formula, space group, theory, remark, enthalpy of mixing ΔH_mix from the R3 end members NaAlPb2O6 and NaAlSn2O6 [meV per atom]
NaAlSnPbO6, R3, PBEsol+D3, doubtful: it includes the strain energy of another functional's geometry, -6.488